Simulation summary

Crystal, System, Method, Remark, Result
clean InP(110), "etch step (*Br)(*P)InBr2 → the surface without it + InBr3(g) (InBr3 leaving; once the site has reacted with 3 Br2), 1.47 nm^2 surface supercell", HSE06-D3(BJ)//r2SCAN+rVV10, not checked against measurements, ΔE_rxn (to separated products) 1.78 eV; desorption energy (E_des) of the gas-phase product 2.28 eV
"hydroxylated bixbyite Y2O3(111), with 3.1 bridging OH per nm²", "etch step HF(g) → F (on 1 Y) + H (on 1 O) (HF splitting its H-F bond, starting over Y and O), 1.94 nm² cell", rev-vdW-DF2//r2SCAN+rVV10, not checked against measurements, reaction energy with the separated reactants as the zero of energy -1.78 eV